crystal; symmetry; case; theory; remark; result
amorphous InGaZnO_x (In/Ga/Zn molar ratio 1/1/2); -; "In atom (neighbours O at 2.13, 2.17, 2.18, 2.19, 2.25 and 2.26 Å; nearest metal In at 2.99 Å; 2.72 Å from the defect) at interstitial H (charge +1; as a hydroxyl; nearest metals Zn at 2.5 Å, Zn at 2.6 Å, In at 2.7 Å, In at 2.8 Å and Ga at 2.9 Å)"; r2SCAN ΔSCF; "not checked against measurements; a learned potential made the glass; includes a lasting rearrangement of the glass; without the cell's charged background, about 0.2 eV higher per unit of positive charge"; core-level In 3d binding-energy shift (relative to its element's mean in the defect-free film) 0.17 eV
amorphous InGaZnO_x (In/Ga/Zn molar ratio 4/2/3); -; "In atom (with a share of the trapped electrons; neighbours O at 2.09, 2.19, 2.26 and 2.32 Å; nearest metal Ga at 2.65 Å; 1.73 Å from the defect) at an O vacancy (charge 0; the missing O was bonded to 1 In and 2 Ga; nearest metals Ga at 1.5 Å, In at 1.7 Å, Ga at 2.9 Å, In at 3.0 Å and Zn at 3.2 Å)"; r2SCAN ΔSCF; "not checked against measurements; a learned potential made the glass"; core-level In 3d binding-energy shift (relative to its element's mean in the defect-free film) -0.39 eV
a-InZnO (In:Zn = 1:1); -; "In atom (neighbours O at 1.99, 2.02, 2.09 and 2.16 Å; nearest metal In at 3.04 Å; 2.07 Å from the defect) at an O vacancy (charge +2; the missing O was bonded to 4 In; nearest metals In at 2.1 Å, In at 2.3 Å, In at 2.3 Å, In at 2.6 Å and Zn at 3.0 Å)"; r2SCAN ΔSCF; "not checked against measurements; a learned potential made the glass; without the cell's charged background, about 0.2 eV higher per unit of positive charge"; core-level In 3d binding-energy shift (relative to its element's mean in the defect-free film) 0.32 eV
In2O3 in the amorphous state; -; "In atom (neighbours O at 2.11, 2.15, 2.17, 2.21 and 2.25 Å; H at 1.93 Å; nearest metal In at 3.23 Å; 1.93 Å from the defect) at an O vacancy holding two H (charge +2; as one H on metal and a hydroxyl; the missing O was bonded to 4 In; nearest metals In at 1.9 Å, In at 2.2 Å, In at 2.3 Å, In at 2.5 Å and In at 3.7 Å)"; LAK ΔSCF on r2SCAN geometries; "not checked against measurements; a learned potential made the glass; without the cell's charged background, about 0.2 eV higher per unit of positive charge"; core-level In 3d binding-energy shift (relative to its element's mean in the defect-free film) 0.05 eV
a-Al2O3 on a-InGa3Zn2O8; -; "In atom (bonded to 6 O at 2.09 to 2.38 Å; 6.5 Å into the amorphous InGa3Zn2O8 from the interface) in a stack"; r2SCAN ΔSCF on HSE06 geometries; "atoms' shifts narrowly missed their lab check; one small model of the interface"; core-level In 3d binding-energy shift (relative to the mean line inside the amorphous InGa3Zn2O8) 0.35 eV
InGaZnO4 in a low-density amorphous state at 4.75 g/cm³; -; "In atom (with a share of the trapped electrons; neighbours O at 2.13 and 2.19 Å; nearest metal Zn at 3.25 Å; 3.08 Å from the defect) at an O vacancy holding one H (charge -1; as H on metal; the missing O was bonded to 2 In and 1 Ga; nearest metals Ga at 1.9 Å, In at 2.0 Å, In at 3.1 Å, Zn at 3.1 Å and In at 3.8 Å)"; r2SCAN ΔSCF; "not checked against measurements; a learned potential made the glass; it may ionize in a larger cell; metals trap two of the electrons, and in HSE06 such forms are almost never as stable as charge +1; without the cell's charged background, about 0.2 eV higher per unit of positive charge"; core-level In 3d binding-energy shift (relative to its element's mean in the defect-free film) -0.91 eV
amorphous InGaZnO_x (In/Ga/Zn molar ratio 10/1/1); -; "In atom (neighbours O at 2.01, 2.04 and 2.07 Å; H at 1.77 Å; nearest metal Ga at 3.32 Å; 1.77 Å from the defect) at an O vacancy holding two H (charge +2; as one H on metal and a hydroxyl; the missing O was bonded to 3 In; nearest metals In at 1.8 Å, In at 2.3 Å, In at 2.3 Å, In at 3.2 Å and In at 3.6 Å)"; LAK ΔSCF on r2SCAN geometries; "not checked against measurements; a learned potential made the glass; without the cell's charged background, about 0.2 eV higher per unit of positive charge"; core-level In 3d binding-energy shift (relative to its element's mean in the defect-free film) 0.60 eV
amorphous InGaZnO_x (In/Ga/Zn molar ratio 3/1/2); -; "In atom (neighbours O at 2.04, 2.10, 2.12 and 2.23 Å; H at 1.77 Å; nearest metal Zn at 2.99 Å; 1.77 Å from the defect) at an O vacancy holding one H (charge +1; as H on metal; the missing O was bonded to 4 In; nearest metals In at 2.0 Å, In at 2.3 Å, In at 2.4 Å, In at 2.4 Å and In at 3.4 Å)"; r2SCAN ΔSCF; "not checked against measurements; a learned potential made the glass; the structure isn't a minimum in HSE06; includes a lasting rearrangement of the glass; without the cell's charged background, about 0.2 eV higher per unit of positive charge"; core-level In 3d binding-energy shift (relative to its element's mean in the defect-free film) 0.13 eV
amorphous In-Ga-Zn oxide (In:Ga:Zn = 2:2:1); -; "In atom (neighbours O at 2.01, 2.07, 2.12, 2.19 and 2.32 Å; nearest metal In at 3.19 Å), defect-free, quenched sample 7"; HSE06 ΔSCF on r2SCAN geometries; "not checked against measurements; a learned potential made the glass"; core-level In 3d binding-energy shift (relative to its element's mean in the defect-free film) 0.21 eV
a-Al2O3 on a-In3GaZn2O8; -; "In atom (bonded to 4 O at 2.04 to 2.12 Å; 3.6 Å from the defect's centre; 4.9 Å into the amorphous In3GaZn2O8 from the interface) at an O vacancy with added 2 H (charge +3; spin moment 1 μB; 1.9 Å into the amorphous In3GaZn2O8 from the interface) in a stack"; r2SCAN ΔSCF on HSE06 geometries; "atoms' shifts narrowly missed their lab check; one small model of the interface; the mean of any spin-split line; includes a wider rearrangement of the stack; the passivant doesn't stay bonded at the defect"; core-level In 3d binding-energy shift (relative to the mean line inside the amorphous In3GaZn2O8 without the defect) 1.14 eV
amorphous In-Ga-Zn oxide (In:Ga:Zn = 5:1:3); -; "In atom (with a share of the trapped electrons; neighbours O at 2.15, 2.17, 2.19 and 2.36 Å; nearest metal In at 3.11 Å; 3.06 Å from the defect) at interstitial H (charge -1; as a hydroxyl; nearest metals Zn at 2.4 Å, In at 2.6 Å, In at 2.7 Å, In at 2.7 Å and In at 2.8 Å)"; HSE06 ΔSCF on r2SCAN geometries; "not checked against measurements; a learned potential made the glass; it may ionize in a larger cell; metals trap two of the electrons, and in HSE06 such forms are almost never as stable as charge +1; without the cell's charged background, about 0.2 eV higher per unit of positive charge"; core-level In 3d binding-energy shift (relative to its element's mean in the defect-free film) -0.71 eV
amorphous InGaZnO_x (In/Ga/Zn molar ratio 3/1/1); -; "In atom (neighbours O at 2.07, 2.08, 2.12, 2.13 and 2.27 Å; nearest metal In at 3.21 Å), defect-free, quenched sample 2"; HSE06 ΔSCF on r2SCAN geometries; "not checked against measurements; a learned potential made the glass"; core-level In 3d binding-energy shift (relative to its element's mean in the defect-free film) -0.15 eV
zinc-blende InP; F-43m; As on In's site, charge 0, atom: In with 4 P at 2.55 to 2.57 Å, 4.2 Å from the defect; PBEsol ΔSCF on r2SCAN geometries; "such values missed their lab check, which had only other elements; one k-point can split like atoms by about 0.3 eV"; core-level In 3d binding-energy shift (relative to the perfect crystal) 0.02 eV
amorphous InGaZnO_x (In/Ga/Zn molar ratio 5/1/6); -; "In atom (with a share of the trapped electrons; neighbours O at 2.11, 2.13, 2.16 and 2.65 Å; nearest metal In at 2.78 Å; 4.52 Å from the defect) at interstitial H (charge -1; as a hydroxyl; nearest metals Zn at 2.4 Å, In at 2.6 Å, In at 2.8 Å, In at 2.9 Å and In at 3.1 Å)"; HSE06 ΔSCF on r2SCAN geometries; "not checked against measurements; a learned potential made the glass; metals trap two of the electrons, and in HSE06 such forms are almost never as stable as charge +1; includes a lasting rearrangement of the glass; without the cell's charged background, about 0.2 eV higher per unit of positive charge"; core-level In 3d binding-energy shift (relative to its element's mean in the defect-free film) -0.22 eV
amorphous In-Ga-Zn oxide (In:Ga:Zn = 2:1:1); -; "In atom (with a share of the trapped electrons; neighbours O at 2.09, 2.12, 2.19 and 2.53 Å; nearest metal In at 2.93 Å; 4.32 Å from the defect) at interstitial H (charge -1; as a hydroxyl; nearest metals Ga at 2.5 Å, Ga at 2.6 Å, In at 2.7 Å, In at 2.7 Å and In at 2.8 Å)"; LAK ΔSCF on r2SCAN geometries; "not checked against measurements; a learned potential made the glass; metals trap two of the electrons, and in HSE06 such forms are almost never as stable as charge +1; includes a lasting rearrangement of the glass; without the cell's charged background, about 0.2 eV higher per unit of positive charge"; core-level In 3d binding-energy shift (relative to its element's mean in the defect-free film) 0.18 eV
amorphous In-Zn oxide (In:Zn = 2:1); -; "In atom (with a share of the trapped electrons; neighbours O at 2.03, 2.18, 2.18 and 2.39 Å; nearest metal In at 2.83 Å; 1.65 Å from the defect) at an O vacancy (charge 0; the missing O was bonded to 3 In; nearest metals In at 1.6 Å, In at 2.0 Å, In at 2.3 Å, In at 3.6 Å and In at 3.6 Å)"; HSE06 ΔSCF on r2SCAN geometries; "not checked against measurements; a learned potential made the glass; it may ionize in a larger cell"; core-level In 3d binding-energy shift (relative to its element's mean in the defect-free film) -0.54 eV
a-InGaO (In:Ga = 3:1); -; "In atom (neighbours O at 2.05, 2.06, 2.28, 2.34 and 2.55 Å; H at 1.88 Å; nearest metal In at 3.19 Å; 1.8 Å from the defect) at an O vacancy holding two H (charge +2; as one H on metal and a hydroxyl; the missing O was bonded to 3 In; nearest metals In at 1.8 Å, In at 2.2 Å, In at 2.3 Å, In at 3.7 Å and In at 3.7 Å)"; HSE06 ΔSCF on r2SCAN geometries; "not checked against measurements; a learned potential made the glass; without the cell's charged background, about 0.2 eV higher per unit of positive charge"; core-level In 3d binding-energy shift (relative to its element's mean in the defect-free film) 0.49 eV
a-InZnO (In:Zn = 1:2); -; "In atom (neighbours O at 2.13, 2.15, 2.18, 2.19 and 2.46 Å; H at 1.86 Å; nearest metal Zn at 3.10 Å; 1.86 Å from the defect) at interstitial H (charge -1; as H on metal; nearest metals In at 1.9 Å, In at 1.9 Å, In at 3.1 Å, Zn at 3.1 Å and Zn at 3.2 Å)"; HSE06 ΔSCF on r2SCAN geometries; "not checked against measurements; a learned potential made the glass; usually not the lowest form at this charge; without the cell's charged background, about 0.2 eV higher per unit of positive charge"; core-level In 3d binding-energy shift (relative to its element's mean in the defect-free film) 0.11 eV